First-principles data

- Tl(NH3)2Cl [C2/c]: r²SCAN+rVV10 r.m.s. amplitude of vibration of thallium parallel to the a axis at 298 K 0.227 Å, rms vibrational amplitude of Tl in the b direction at 298 K 0.190 Å, root-mean-square displacement of thallium along the c axis at 298 K 0.245 Å, r.m.s. amplitude of vibration of nitrogen parallel to the a axis at 298 K 0.184 Å, rms vibrational amplitude of N in the b direction at 298 K 0.224 Å, root-mean-square displacement of nitrogen along the c axis at 298 K 0.229 Å
- Cu2ZnSiTe2S2 [C2]: r²SCAN r.m.s. amplitude of vibration of copper parallel to the a axis at 298 K 0.119 Å, rms vibrational amplitude of Cu in the b direction at 298 K 0.126 Å, root-mean-square displacement of copper along the c axis at 298 K 0.122 Å, r.m.s. amplitude of vibration of zinc parallel to the a axis at 298 K 0.113 Å, rms vibrational amplitude of Zn in the b direction at 298 K 0.110 Å, root-mean-square displacement of zinc along the c axis at 298 K 0.110 Å
- SrAg2SnSe2S2 [C2]: r²SCAN+rVV10 r.m.s. amplitude of vibration of sulfur parallel to the a axis at 298 K 0.112 Å, rms vibrational amplitude of S in the b direction at 298 K 0.117 Å, root-mean-square displacement of sulfur along the c axis at 298 K 0.125 Å
- In3AsP2 [Cc]: r²SCAN+rVV10 r.m.s. amplitude of vibration of indium parallel to the a axis at 298 K 0.104 Å, rms vibrational amplitude of In in the b direction at 298 K 0.104 Å, root-mean-square displacement of indium along the c axis at 298 K 0.104 Å, r.m.s. amplitude of vibration of arsenic parallel to the a axis at 298 K 0.098 Å, rms vibrational amplitude of As in the b direction at 298 K 0.097 Å, root-mean-square displacement of arsenic along the c axis at 298 K 0.099 Å
- B3AsO6 [C2]: r²SCAN r.m.s. amplitude of vibration of boron parallel to the a axis at 298 K 0.075 Å, rms vibrational amplitude of B in the b direction at 298 K 0.095 Å, root-mean-square displacement of boron along the c axis at 298 K 0.074 Å, r.m.s. amplitude of vibration of arsenic parallel to the a axis at 298 K 0.082 Å, rms vibrational amplitude of As in the b direction at 298 K 0.080 Å, root-mean-square displacement of arsenic along the c axis at 298 K 0.108 Å
- SrSn3Se4 [Pm]: r²SCAN+rVV10 r.m.s. amplitude of vibration of selenium parallel to the a axis at 298 K 0.120 Å, rms vibrational amplitude of Se in the b direction at 298 K 0.105 Å, root-mean-square displacement of selenium along the c axis at 298 K 0.113 Å
- BaCu2SnSeS3 [P1]: r²SCAN+rVV10 r.m.s. amplitude of vibration of tin parallel to the a axis at 298 K 0.099 Å, rms vibrational amplitude of Sn in the b direction at 298 K 0.118 Å, root-mean-square displacement of tin along the c axis at 298 K 0.099 Å, r.m.s. amplitude of vibration of selenium parallel to the a axis at 298 K 0.124 Å, rms vibrational amplitude of Se in the b direction at 298 K 0.125 Å, root-mean-square displacement of selenium along the c axis at 298 K 0.123 Å
- Sr2GaAlSe5 [Cmc21]: r²SCAN+rVV10 r.m.s. amplitude of vibration of aluminum parallel to the a axis at 298 K 0.102 Å, rms vibrational amplitude of Al in the b direction at 298 K 0.111 Å, root-mean-square displacement of aluminum along the c axis at 298 K 0.112 Å, r.m.s. amplitude of vibration of selenium parallel to the a axis at 298 K 0.104 Å, rms vibrational amplitude of Se in the b direction at 298 K 0.108 Å, root-mean-square displacement of selenium along the c axis at 298 K 0.100 Å
- BaCaSnSb2 [Cmc21]: r²SCAN+rVV10 r.m.s. amplitude of vibration of barium parallel to the a axis at 298 K 0.121 Å, rms vibrational amplitude of Ba in the b direction at 298 K 0.119 Å, root-mean-square displacement of barium along the c axis at 298 K 0.129 Å, r.m.s. amplitude of vibration of calcium parallel to the a axis at 298 K 0.162 Å, rms vibrational amplitude of Ca in the b direction at 298 K 0.125 Å, root-mean-square displacement of calcium along the c axis at 298 K 0.201 Å
- silicon diselenide (SiSe2) [I-42d]: r²SCAN+rVV10 root-mean-square displacement of silicon along the c axis at 298 K 0.095 Å, root-mean-square displacement of silicon perpendicular to the c axis at 298 K 0.098 Å, root-mean-square displacement of selenium along the c axis at 298 K 0.118 Å, root-mean-square displacement of selenium perpendicular to the c axis at 298 K 0.106 Å
- Ag2BeSiSe4 [I-4]: r²SCAN root-mean-square displacement of silver along the c axis at 298 K 0.177 Å, root-mean-square displacement of silver perpendicular to the c axis at 298 K 0.164 Å, root-mean-square displacement of beryllium along the c axis at 298 K 0.116 Å, root-mean-square displacement of beryllium perpendicular to the c axis at 298 K 0.115 Å, root-mean-square displacement of silicon along the c axis at 298 K 0.096 Å, root-mean-square displacement of silicon perpendicular to the c axis at 298 K 0.096 Å
- barium vanadium sulfide (BaVS3) [Cc]: r²SCAN r.m.s. amplitude of vibration of sulfur parallel to the a axis at 298 K 0.117 Å, rms vibrational amplitude of S in the b direction at 298 K 0.119 Å, root-mean-square displacement of sulfur along the c axis at 298 K 0.110 Å
- ZnSc2GeO6 [R3]: r²SCAN root-mean-square displacement of zinc along the c axis at 298 K 0.108 Å, root-mean-square displacement of zinc perpendicular to the c axis at 298 K 0.076 Å, root-mean-square displacement of scandium along the c axis at 298 K 0.070 Å, root-mean-square displacement of scandium perpendicular to the c axis at 298 K 0.066 Å, root-mean-square displacement of germanium along the c axis at 298 K 0.063 Å, root-mean-square displacement of germanium perpendicular to the c axis at 298 K 0.060 Å
- LiSr3Be3(BO3)3F4 [R3m]: r²SCAN root-mean-square displacement of boron along the c axis at 298 K 0.087 Å, root-mean-square displacement of boron perpendicular to the c axis at 298 K 0.082 Å, root-mean-square displacement of oxygen along the c axis at 298 K 0.113 Å, root-mean-square displacement of oxygen perpendicular to the c axis at 298 K 0.089 Å, root-mean-square displacement of fluorine along the c axis at 298 K 0.113 Å, root-mean-square displacement of fluorine perpendicular to the c axis at 298 K 0.099 Å
- Sr3FeN3 [Cmcm]: r²SCAN r.m.s. amplitude of vibration of nitrogen parallel to the a axis at 298 K 0.099 Å, rms vibrational amplitude of N in the b direction at 298 K 0.091 Å, root-mean-square displacement of nitrogen along the c axis at 298 K 0.099 Å
- zinc iodate (Zn(IO3)2) [P2_1]: r²SCAN r.m.s. amplitude of vibration of zinc parallel to the a axis at 298 K 0.093 Å, rms vibrational amplitude of Zn in the b direction at 298 K 0.123 Å, root-mean-square displacement of zinc along the c axis at 298 K 0.092 Å, r.m.s. amplitude of vibration of iodine parallel to the a axis at 298 K 0.091 Å, rms vibrational amplitude of I in the b direction at 298 K 0.094 Å, root-mean-square displacement of iodine along the c axis at 298 K 0.089 Å
- Ag3MnF7 [Cm]: r²SCAN+U r.m.s. amplitude of vibration of fluorine parallel to the a axis at 298 K 0.145 Å, rms vibrational amplitude of F in the b direction at 298 K 0.147 Å, root-mean-square displacement of fluorine along the c axis at 298 K 0.163 Å
- PdSi4P4 [P1]: r²SCAN r.m.s. amplitude of vibration of palladium parallel to the a axis at 298 K 0.082 Å, rms vibrational amplitude of Pd in the b direction at 298 K 0.087 Å, root-mean-square displacement of palladium along the c axis at 298 K 0.069 Å, r.m.s. amplitude of vibration of silicon parallel to the a axis at 298 K 0.080 Å, rms vibrational amplitude of Si in the b direction at 298 K 0.077 Å, root-mean-square displacement of silicon along the c axis at 298 K 0.078 Å
- Ge3Te2Se [P3m1]: r²SCAN+rVV10 root-mean-square displacement of germanium along the c axis at 298 K 0.108 Å, root-mean-square displacement of germanium perpendicular to the c axis at 298 K 0.113 Å, root-mean-square displacement of tellurium along the c axis at 298 K 0.104 Å, root-mean-square displacement of tellurium perpendicular to the c axis at 298 K 0.091 Å, root-mean-square displacement of selenium along the c axis at 298 K 0.106 Å, root-mean-square displacement of selenium perpendicular to the c axis at 298 K 0.101 Å
- Sr2GeSe2S2 [Ama2]: r²SCAN+rVV10 r.m.s. amplitude of vibration of selenium parallel to the a axis at 298 K 0.101 Å, rms vibrational amplitude of Se in the b direction at 298 K 0.125 Å, root-mean-square displacement of selenium along the c axis at 298 K 0.108 Å, r.m.s. amplitude of vibration of sulfur parallel to the a axis at 298 K 0.108 Å, rms vibrational amplitude of S in the b direction at 298 K 0.105 Å, root-mean-square displacement of sulfur along the c axis at 298 K 0.104 Å
- YMn3(BO3)4 [R3]: r²SCAN+U root-mean-square displacement of oxygen along the c axis at 298 K 0.099 Å, root-mean-square displacement of oxygen perpendicular to the c axis at 298 K 0.078 Å
- CuBeGaSe3 [Cm]: r²SCAN r.m.s. amplitude of vibration of gallium parallel to the a axis at 298 K 0.091 Å, rms vibrational amplitude of Ga in the b direction at 298 K 0.094 Å, root-mean-square displacement of gallium along the c axis at 298 K 0.094 Å, r.m.s. amplitude of vibration of selenium parallel to the a axis at 298 K 0.086 Å, rms vibrational amplitude of Se in the b direction at 298 K 0.090 Å, root-mean-square displacement of selenium along the c axis at 298 K 0.088 Å
- BaAgPdF6 [P1]: r²SCAN r.m.s. amplitude of vibration of silver parallel to the a axis at 298 K 0.226 Å, rms vibrational amplitude of Ag in the b direction at 298 K 0.142 Å, root-mean-square displacement of silver along the c axis at 298 K 0.146 Å, r.m.s. amplitude of vibration of barium parallel to the a axis at 298 K 0.092 Å, rms vibrational amplitude of Ba in the b direction at 298 K 0.112 Å, root-mean-square displacement of barium along the c axis at 298 K 0.110 Å
- CaGe4O9 [C2]: r²SCAN r.m.s. amplitude of vibration of oxygen parallel to the a axis at 298 K 0.091 Å, rms vibrational amplitude of O in the b direction at 298 K 0.083 Å, root-mean-square displacement of oxygen along the c axis at 298 K 0.088 Å